Computed values

| Formula | System | Theory | Maximum local spin moment [μ_B] |
|---|---|---|---|
| cobalt(II) bromide | ultrathin sheet, cell parameters taken from CoCl2 | HSE06 | 2.600 |